Computed values

| crystal | space group | system | theory | orientationally averaged effective hole mass (harmonic average) [m_0] |
|---|---|---|---|---|
| Pb₂MgSe₂Te | P-3m1 | +0.8% strain applied along the [0001] axis | LDA | 0.220 |
| Mg₂Cd₂SeTe₃ | C2 | - | PBEsol | 0.286 |
| Ga₃P₂As | P3m1 | (0001)-plane biaxial strain: -0.8% | LDA+SOC | 0.158 |
| Ga₅Al₃P₄As₄ | R3m | - | PBEsol | 0.213 |